Calculated properties

r2SCAN+rVV10 run on amorphous Al2O3 with 7.2 OH per nm², reaction SiH3Cl → SiH3* + Cl* (with one of the surface's OH pulled off it and onto the Si in the product's settled form, so that the unit has no bond to the surface), 1.11 nm² cell (remark: one patch of a glass that a learned potential made; the slab has a lower form) finished: transition-state Bader charge of the reacting Al atom = 2.59 e, transition-state Bader charge of the reacting O atom = -1.49 e, transition-state Bader charge of the reacting Si atom = 2.89 e, transition-state Bader charge of the reacting Cl atom = -0.79 e
transition-state theory on r2SCAN+rVV10 run on W(110) (clean surface), reaction MoF6 → MoF5* + F* at a full inhibitor layer of ethanol (bound by EtOH → C2H5O* + ½ H2; 6.7 per nm²), 1.48 nm² cell, gas at 10 Pa (remark: not checked against measurements; from a constrained structure, not a true saddle; the adsorbed precursor is ionized, so this holds only at about one per cell; the rate leaves out the wait in a deeper state, so may be far too fast; the top may be a constrained point on the way into the layer; with estimated vibrations) finished: Arrhenius activation energy at 400 °C, relative to the adsorbed state = 0.68 eV, log10 of the first-order pre-exponential factor for reaction of the adsorbed species in s⁻¹ at 400 °C = 12.3, log10 of the forward rate constant from the adsorbed state (s⁻¹) at 400 °C = 7.2
optB88-vdW//r2SCAN+rVV10 run on wurtzite-type CoO(0001) surface with a bridging OH coverage of 5.7 nm⁻² (model of the native oxide of Co), reaction O-H* + Mo(PhEt)2 → O-Mo(PhEt)(PhEt·H)* (Mo(PhEt)2 = bis(ethylbenzene)molybdenum), 1.40 nm² cell (remark: not checked against measurements; this method nearly closes the oxide's gap) finished: energy of the adsorbed products relative to the separated reactants = -0.30 eV
r2SCAN+rVV10 run on amorphous HfO2 with 6.7 OH/nm², reaction O-[C6H15Si]* + HfCl4 → O-HfCl3* + [C6H15Si]Cl at a full inhibitor layer of butyl(dimethylamino)dimethylsilane (bound by SiMe2(nBu)(NMe2) + H* → SiC6H15* + C2H7N; 2.5 per nm²), 1.19 nm² cell (remark: one patch of a glass that a learned potential made) finished: reacting Si–Cl bond distance at the saddle point = 2.47 angstrom, reacting Hf–O bond distance at the saddle point = 1.97 angstrom, reacting Si–O bond distance at the saddle point = 2.07 angstrom, reacting Hf–Cl bond distance at the saddle point = 2.49 angstrom
r2SCAN+rVV10 run on hydroxyl-covered wurtzite ZnO(0001) (bridging OH coverage 5.6 nm⁻²), reaction Mo(CO)6 → Mo(CO)5* + CO, 1.08 nm² cell (remark: the polar slab has an unscreened field) finished: Mo–O separation at the saddle point for the bond that forms = 2.70 angstrom, d_TS(Mo–C) of the bond cleaved in the reaction = 2.59 angstrom, lower bound on the magnitude of the imaginary vibrational frequency at the transition state = 177 1/cm
rev-vdW-DF2//r2SCAN+rVV10 run on Pt(111) (clean surface), reaction MoCl5 → MoCl4* + Cl* at a full inhibitor layer of butanal (bound by butanal → C4H7O* + ½ H2; 5.4 per nm²), 1.67 nm² cell (remark: not checked against measurements; the adsorbed precursor is ionized, so this holds only at about one per cell; the inhibitors move aside, over an unknown barrier; the reference layer relaxed to a lower form) finished: activation energy from the adsorbed state = 1.86 eV
transition-state theory on rev-vdW-DF2//r2SCAN+rVV10 run on bare TiN(100), reaction LaCp3 → La(C5H5)2* + C5H5* (LaCp3 = tris(cyclopentadienyl)lanthanum) at a full inhibitor layer of butanethiol (bound by BuSH → C4H9S* + ½ H2; 5.6 per nm²), less one molecule per cell,, 1.78 nm² cell, gas at 10 Pa (remark: not checked against measurements; from a constrained structure, not a true saddle; the reference layer relaxed to a lower form; with estimated vibrations) finished: log10 of the forward rate constant from the adsorbed state (s⁻¹) at 250 °C = -44.7
r2SCAN+rVV10 run on amorphous SiO2 with 4.1 OH/nm², reaction O-[C3H9Si]* + Y(MeCp)3 → O-Y(MeCp)2* + [C3H9Si]MeCp (Y(MeCp)3 = tris(methylcyclopentadienyl)yttrium) at a full inhibitor layer of (dimethylamino)trimethylsilane (bound by SiMe3(NMe2) + H* → SiC3H9* + C2H7N; 2.8 per nm²), 1.45 nm² cell (remark: one patch of a glass that a learned potential made; the slab has a lower form) finished: transition-state Bader charge of the reacting O atom = -1.65 e, transition-state Bader charge of the reacting Si atom = 2.87 e, transition-state Bader charge of the reacting Y atom = 2.02 e, transition-state Bader charge of the reacting C atom = -0.37 e
r2SCAN+rVV10 run on Ru(0001) (clean surface), HfCl4 adsorbed on a full inhibitor layer of benzenethiol (bound by PhSH → C6H5S* + ½ H2; 1.9 per nm²), 1.57 nm² cell finished: nearest-neighbor distance from the molecule's Hf to inhibitor S = 2.88 angstrom, h(Hf) of the precursor above the uppermost heavy atom of the unperturbed layer = 2.6 angstrom, net Bader charge of the adsorbed molecule = -0.10 e
transition-state theory on rev-vdW-DF2//r2SCAN+rVV10 run on amorphous MoO3 (OH coverage 4.1 nm⁻²) as native molybdenum oxide, functionalized via O-H* + MoO2Br2 → O-MoO2Br* + HBr, reaction MoO2Br* + H2 → (MoO2Br·H2)* (with its H-H bond parted), 1.46 nm² cell, gas at 10 Pa (remark: not checked against measurements; a structure isn't fully relaxed; one patch of a glass that a learned potential made; the path was followed in a higher electronic state; the precursor's own reaction is doubtful; with estimated vibrations) finished: log10 of the forward rate constant from the adsorbed state (s⁻¹) at 250 °C = -6.1
r2SCAN+rVV10 run on 2×1 reconstruction of Si(100) with one NH2 and one H coadsorbed on each dimer and NH2 at the same end of every dimer in a row, HfCl4 adsorbed, 1.18 nm² cell finished: adsorption-induced dipole moment per cell, positive if its positive end points away from the surface = -0.93 e Å, ΔZPE for adsorption = 0.11 eV, ΔS_ads^harm at 250 °C, 1 bar = -201 J/(mol K)
optB88-vdW//r2SCAN+rVV10 run on a-Si2N2O with NH2, OH and NH surface densities of 1.7, 3.4 and 3.4 nm⁻², reaction O-H* + Hf(MeCp)2Me(OMe) → O-Hf(MeCp)2Me* + MeOH (Hf(MeCp)2Me(OMe) = methoxo(methyl)bis(methylcyclopentadienyl)hafnium), 1.18 nm² cell (remark: not checked against measurements; its edge-sharing tetrahedra may be unusually reactive; one patch of a glass that a learned potential made; the slab has a lower form) finished: energy of the adsorbed products relative to the separated reactants = -0.91 eV, net reaction energy with reactants and products at infinite separation = -0.75 eV, energy required to desorb the gaseous product = 0.15 eV
r2SCAN+rVV10 run on Si0.5Ge0.5(100)(2×1) at 1 ML H coverage (one H on each dimer atom), reaction Si-H* + SiH3Cl → Si-SiH3* + HCl, 1.22 nm² cell (remark: this method missed its lab check on barriers; one random arrangement of the alloy) finished: activation energy from the adsorbed state = 1.81 eV, apparent activation energy relative to the separated reactants = 1.54 eV
transition-state theory on rev-vdW-DF2//r2SCAN+rVV10 run on Cu(100) (clean surface), reaction Hf(NMe2)4 → C8H23HfN4* + H* (by C-H scission; Hf(NMe2)4 = tetrakis(dimethylamido)hafnium) at a full inhibitor layer of butanethiol (bound by BuSH → C4H9S* + ½ H2; 5.9 per nm²), less one molecule per cell,, 1.01 nm² cell, gas at 10 Pa (remark: not checked against measurements; a higher saddle may lie on the way; a product has no bond to the surface, and might desorb; the reference layer relaxed to a lower form; with estimated vibrations) finished: log10 of the net rate per site in s⁻¹ at 150 °C, ignoring competing reactions = -33.7, log10 of the net rate per site in s⁻¹ at 250 °C, ignoring competing reactions = -28.3, log10 of the net rate per site in s⁻¹ at 350 °C, ignoring competing reactions = -24.6
ωB97M-V//r2SCAN+rVV10 run on β-Si3N4(0001) with 6.0 OH and 6.0 NH per nm², carrying the product of O-H* + Mo(MeCp)(CO)2(NO) → O-Mo(CO)2(NO)* + MeCpH, reaction Mo(CO)2(NO)* + H2 → MoH(CO)2(NO)* + H* (with that H on an atom that held the fragment), 1.50 nm² cell (remark: not checked against measurements; the precursor's own reaction is doubtful; the slab has a lower form) finished: activation energy from the adsorbed state = 1.29 eV, apparent activation energy relative to the separated reactants = 0.96 eV, energy of the adsorbed products relative to the separated reactants = 0.49 eV
transition-state theory on rev-vdW-DF2//r2SCAN+rVV10 run on bare cubic TaN(100), distorted, reaction butanal → C4H7O* + H* (by C-H scission, on the surface's metal atoms), 1.54 nm² cell, gas at 10 Pa (remark: this method missed its lab check on sticking probabilities; a bond of the adsorbed molecule is much longer than in the gas; a lower path may exist; a structure isn't fully relaxed; assumes that the H is carried off; its electronic state is in doubt; the ideal slab's distortion is peculiar to this cell; with estimated vibrations) finished: log10 of the net rate per site in s⁻¹ at 150 °C, ignoring competing reactions = 2.8, log10 of the net rate per site in s⁻¹ at 250 °C, ignoring competing reactions = 4.3, log10 of the net rate per site in s⁻¹ at 350 °C, ignoring competing reactions = 4.4, log10 of the net rate per site in s⁻¹ at 450 °C, ignoring competing reactions = 4.4